DFT results

r²SCAN run on Ga₂NiTm in Cmcm finished: dNN(Ni–Ga) = 2.47 Å, dNN(Tm–Ni) = 2.78 Å
r²SCAN run on Ag₄CaSb₂ in R3̄m finished: dNN(Ag–Sb) = 2.80 Å, dNN(Ca–Sb) = 3.26 Å
r²SCAN run on LiBF₄·H₂O in Pnna finished: dNN(H–O) = 0.97 Å, dNN(B–F) = 1.40 Å, dNN(Li–F) = 2.00 Å
r²SCAN run on ZnPd₁₄Nb in P4/mmm finished: dNN(Nb–Pd) = 2.72 Å, smallest palladium–palladium separation d_min = 2.72 Å, dNN(Pd–Zn) = 2.73 Å
r2SCAN+rVV10 run on PbCd3Cl8 in R-3m finished: dNN(Cd–Cl) = 2.64 Å, dNN(Pb–Cl) = 2.86 Å
r2SCAN+U run on MnBiTlF₆ in P3̄1c finished: dNN(Mn–F) = 2.13 Å, dNN(Bi–F) = 2.28 Å, dNN(Tl–F) = 2.81 Å
r²SCAN run on Mg2Ag6Ga3 in P-1 finished: dNN(Ag–Ga) = 2.63 Å, dNN(Mg–Ag) = 2.84 Å
r²SCAN run on RhSc₂Ge₃ in Cm finished: dNN(Rh–Ge) = 2.39 Å, dNN(Sc–Rh) = 2.81 Å, dNN(Sc–Ge) = 2.83 Å
r²SCAN run on Au₈Ni in I4/mmm finished: dNN(Ni–Au) = 2.80 Å, smallest gold–gold separation d_min = 2.81 Å
r²SCAN run on Ba₂Sb₂O₅ in P2₁/c finished: dNN(Sb–O) = 1.95 Å, dNN(Ba–O) = 2.62 Å
r2SCAN+U run on NpK₂RbBr₆ in P2₁/c finished: dNN(Np–Br) = 2.89 Å, dNN(K–Br) = 3.30 Å, dNN(Rb–Br) = 3.31 Å
r²SCAN run on Ni₂La₂Sb in P4/mbm finished: smallest nickel–nickel separation d_min = 2.42 Å, dNN(La–Ni) = 2.94 Å, dNN(Ni–Sb) = 2.96 Å
r²SCAN run on Ga₅In₂ in C2/m finished: smallest gallium–gallium separation d_min = 2.57 Å, dNN(In–Ga) = 2.91 Å
r2SCAN+rVV10 run on SnNpTl₂S₄ in P2/m finished: dNN(Np–S) = 2.66 Å, dNN(Sn–S) = 2.85 Å, dNN(Tl–S) = 3.15 Å
r2SCAN+U run on Rb2PuO4 in I4/mmm finished: dNN(Pu–O) = 1.88 Å, dNN(Rb–O) = 2.93 Å
r²SCAN run on half-Heusler TiNiGe in F-43m finished: dNN(Ni–Ge) = 2.43 Å, dNN(Ti–Ni) = 2.43 Å
r²SCAN run on Pr₄Na₅Si₄O₁₆F in I4̄ finished: dNN(Si–O) = 1.62 Å, dNN(Pr–O) = 2.37 Å, dNN(Na–O) = 2.48 Å, dNN(Pr–F) = 2.63 Å
r²SCAN run on RhTiHf in I4mm finished: dNN(Ti–Rh) = 2.71 Å, dNN(Hf–Rh) = 2.80 Å
r²SCAN run on RuFeTaTi in F4̄3m finished: dNN(Ta–Fe) = 2.67 Å, dNN(Ta–Ru) = 2.67 Å, dNN(Ti–Fe) = 2.67 Å
r²SCAN run on Ca2LaZn2Ga2 in R-3m finished: dNN(Zn–Ga) = 2.55 Å, dNN(Ca–Ga) = 3.14 Å, dNN(La–Zn) = 3.27 Å
r²SCAN run on zinc-blende CuCl finished: dNN(Cu–Cl) = 2.32 Å
r²SCAN run on Ga₈InRu₃Y₃ in Pm3̄m finished: dNN(Ru–Ga) = 2.66 Å, dNN(Y–Ga) = 2.97 Å, dNN(Y–In) = 3.21 Å
r²SCAN run on Cu₅Cs₂Se₄ in Cmcm finished: dNN(Cu–Se) = 2.36 Å, dNN(Cs–Se) = 3.58 Å
r²SCAN run on Mg₂B₂₄C in P4̄n2 finished: dNN(B–C) = 1.67 Å, smallest boron–boron separation d_min = 1.68 Å, dNN(Mg–B) = 2.12 Å